1. amorphous InGaZnO4 (cooled at 270 K/ps), O atom (bonded to 1 Ga and 3 Zn; 3.17 Å from the defect) at an O vacancy (charge 0; the missing O was bonded to 1 In and 2 Zn; nearest metals Zn at 1.7 Å, Zn at 1.7 Å, In at 2.5 Å, Ga at 3.6 Å and Zn at 3.6 Å): DFT-r2SCAN (remark: such values missed their lab check; a learned potential made the glass) ¹⁷O quadrupole coupling constant (C_Q) -3.36 MHz, EFG asymmetry parameter η 0.52
2. bare (100)-oriented germanium surface with asymmetric dimers in a primitive (2×2) pattern, C atom (bonded to 2 C and N) of intact adsorbed aniline, adsorption density 0.78 nm⁻²: PBEsol ΔSCF on r²SCAN+rVV10 geometries (remark: less sure, as electrons probably drifted into a level that the hole pulls down) C 1s core-electron binding energy (CEBE) from the adsorbate-free substrate's vacuum level on a scale anchored to one measured line 291.11 eV
3. Ni2Si in Pnma, C migration by the interstitial mechanism, in the slowest direction, along [100]: r²SCAN + harmonic transition-state theory (remark: not checked against measurements) common logarithm of the diffusion constant in m² s⁻¹ at 100 °C -25.4, common logarithm of the diffusion constant in m² s⁻¹ at 400 °C -16.6, common logarithm of the diffusion constant in m² s⁻¹ at 800 °C -12.6, Arrhenius activation energy Ea of diffusion at 400 °C 1.45 eV, log10 D0 (D0 in m²/s, T = 400 °C) -5.8
4. methylated a-SiO2 (SiOCH model) with 2.8 Si-CH3 and 1.4 OH per nm², reaction O-[C4H12NSi]* + Ru(dmpd)2 → O-Ru(dmpd)* + [C4H12NSi]dmpd (Ru(dmpd)2 = bis(2,4-dimethylpentadienyl)ruthenium) at a full inhibitor layer of bis(dimethylamino)dimethylsilane (bound by SiMe2(NMe2)2 + H* → SiC4H12N* + C2H7N; 0.7 per nm²), cell footprint 1.45 nm², gas pressure set to 10 Pa: transition-state theory on HSE06-D3(BJ)//r²SCAN+rVV10 (remark: not checked against measurements; from a constrained structure, not a true saddle; one patch of a glass that a learned potential made; the final products' energy is unknown; the slab may have a lower form; with estimated vibrations) log10(net TOF / s⁻¹) at 150 °C, without competing reactions -53.0, log10(net TOF / s⁻¹) at 250 °C, without competing reactions -43.0, log10(net TOF / s⁻¹) at 350 °C, without competing reactions -36.2
5. gas-phase reaction cyclo[CHCHCHCHCHCHCHCH] → cyclo[CCHCHCHCHCHCHCH] + H: a collision-limit estimate on ωB97M-V//PBE0-D3(BJ) with Lindemann falloff (remark: not checked against measurements) upper bound on the rate constant as log10(k/s⁻¹), 300 °C, 100 Pa N2 -19.5
6. AlN (aluminium nitride), complex formed by a B atom occupying an Al lattice site and an Al-site vacancy, charge -2, spin 1/2, about C1 symmetry, nucleus: Al with 4 N at 1.87 to 1.92 Å, 4.29 Å from the atom with the most spin: r²SCAN on HSE06 geometries e²qQ/h of ²⁷Al 2.37 MHz, spin-up minus spin-down electron count in the atom's Voronoi cell 0.011 electrons
7. vacancy of P beside a vacancy of P across the layer in free-standing monolayer phosphorene: r²SCAN+rVV10 (remark: depends on the cell's size; not checked against measurements) formation energy when neutral (from black P) 2.39 eV, formation energy when neutral (with P from the monolayer itself) 2.57 eV
8. BCl3 adsorbate on a bare β-Si3N4(0001) slab, coverage 0.67 per nm², reacted: split into BCl2 (on N and Si) and Cl (on Si), 1 B-Cl bond opened: rev-vdW-DF2//r²SCAN+rVV10 (remark: not checked against measurements; the surface is metastable, as it has a lower form; other products may be lower) reactive adsorption energy relative to the gas-phase molecule (negative = exothermic) -4.03 eV
9. tBuNH2 adsorbed on TiN(111), with a full layer of NH in the places of the next N, coverage 1.08 per nm², intact: r²SCAN+rVV10 (remark: an idealized termination) nearest nonbonded approach of adsorbate H to surface H 1.97 Å
10. Al(CH3)3I on the Al-terminated (110) surface of Al3Ti: r²SCAN+rVV10//rev-vdW-DF2 (remark: the same calculation in rev-vdW-DF2 missed its lab check) ΔEf [Al(s), CH4(g), HI(g), H2(g) reference] -0.07 eV
11. CH3N(CH3)CH2CHNCH3 adsorbate on the Ni/Si-terminated NiSi(111) facet: optB88-vdW//rev-vdW-DF2 (remark: the same calculation in rev-vdW-DF2 missed its lab check on binding energies) harmonic-oscillator adsorption free energy at 10 Pa, 200 °C -1.19 eV, harmonic-oscillator adsorption free energy at 10 Pa, 300 °C -0.87 eV, harmonic-oscillator adsorption free energy at 10 Pa, 400 °C -0.54 eV
12. Fe–Ir pair (neutral atoms, isolated), lowest-energy electronic solution found, classical scattering integral over the repulsive part of the pair potential, Fe impact on Ir at rest, energy as E_lab: scalar-relativistic r²SCAN (remark: not checked against measurements) nuclear contribution to the stopping cross section at 129 eV 180 eV Å², nuclear contribution to the stopping cross section at 387 eV 360 eV Å², nuclear contribution to the stopping cross section at 1291 eV 705 eV Å², nuclear contribution to the stopping cross section at 3872 eV 1180 eV Å²
13. Ru in place of one W atom in the top plane of the W(100) surface: rev-vdW-DF2 (remark: this method missed its lab check on pure metals) reaction energy ΔE for host + Ru(s) → Ru-substituted host + W(s) -0.62 eV, energy change on moving the impurity to this site from an equivalent site 4.6 Å below the surface -1.18 eV
14. amorphous HfO2 with 6.7 OH per 100 Å² of surface, reaction O-H* + EtI → O-C2H5* + HI (EtI = iodoethane), cell footprint 1.19 nm², gas pressure set to 10 Pa: transition-state theory on r²SCAN+rVV10 (remark: this method missed its lab check on sticking probabilities; one patch of a glass that a learned potential made; the saddle may be that of another motion) log10(net TOF / s⁻¹) at 150 °C, without competing reactions -3.8, log10(net TOF / s⁻¹) at 250 °C, without competing reactions -3.1, log10(net TOF / s⁻¹) at 350 °C, without competing reactions -2.6, log10(net TOF / s⁻¹) at 450 °C, without competing reactions -2.3
15. gaseous SiCl3(NH3), name: amminetrichlorosilicon: binary-encounter-Bethe (BEB) theory on Hartree-Fock orbitals with an ωB97M-V threshold (remark: not checked against measurements) Maxwellian electron-impact ionization rate coefficient at Te = 2 eV 4.8e-16 m³/s, Maxwellian electron-impact ionization rate coefficient at Te = 3 eV 3.4e-15 m³/s, Maxwellian electron-impact ionization rate coefficient at Te = 5 eV 2.1e-14 m³/s, Maxwellian electron-impact ionization rate coefficient at Te = 10 eV 1.1e-13 m³/s
16. the gas-phase ion-pair formation e⁻ + cyclohexene → C6H9⁺ (SMILES [CH]1C=CCCC1) + H⁻ + e⁻: B2GP-PLYP-D3(BJ)//ωB97X-D3(BJ) (remark: not checked against measurements) reaction threshold energy from thermochemistry at 0 K 9.85 eV
17. MoO2(CH3)I + H → MoO2I + CH4 reaction with all species adsorbed on Mo(321): r²SCAN+rVV10//rev-vdW-DF2 (remark: this method puts whole depositions too far uphill) energy change of the surface reaction, each species adsorbed on its own 0.69 eV
18. gas-phase dissociative ionization e⁻ + SH(NMe2) → S(NMe2)⁺ + H + 2 e⁻: PBE0-D3(BJ)//ωB97X-D3(BJ) (remark: not checked against measurements) reaction threshold energy from thermochemistry at 0 K 10.62 eV
19. one-layer-thick 2D MoS2, one impact of a neutral 25 eV H atom, 0° off-normal, 0 K slab, initial line of flight 1.44 and 1.89 Å from two S atoms of the top layer, depth z positive into the slab from the outermost host atom: r²SCAN molecular dynamics (remark: one trajectory, not a mean) change in potential energy ΔU at t = 54.7 fs 0.01 eV
20. SiCl3I* → SiCl2I* + Cl* step on the Si-terminated RhSi(011) slab (MnP prototype, axes b < a < c): RPBE//rev-vdW-DF2 (remark: further bonds break past the saddle) transition-state energy referenced to the vapour-phase reactant 0.70 eV
21. amorphous 1:3:6 indium-gallium-zinc oxide, O atom (bonded to 1 Ga and 2 Zn at 1.80 to 1.99 Å), melt-quench model no. 2, without defects: r²SCAN with semicore states (remark: such values missed their lab check; a learned potential made the glass) ¹⁷O quadrupole coupling constant (C_Q) 5.57 MHz
22. interstitial H in amorphous In-Ga oxide (In:Ga = 3:1), 180-atom sample no. 8: DFT-r2SCAN (remark: a learned potential made the glass; not checked against measurements; the RPA puts such levels lower in energy; the trap may ionise in a larger cell) (+1/-1) charge transition level below the conduction band minimum, between the most stable site of each charge state -1.02 eV
23. bis(1-dimethylamino-2-methyl-2-propoxo)germanium adsorbed on bare Cu(111), adsorbed without dissociation, 0.67/nm²: vdW-DF2 shortest bond from adsorbate Ge to surface Cu 2.62 Å
24. bare wurtzite ZnO(10-10), ordered monolayer of the phosphonic acid C18H39O3P (R-PO(OH)2 → RPO3H* + H*, R = octadecyl, H* on a surface anion), 2.39 molecules/nm², 2 per cell: rev-vdW-DF2 (remark: this kind of calculation missed its lab check; such tilts were far too large; protons moved, so the layer isn't quite the equation's product) average chain tilt angle with respect to the surface normal 64 degrees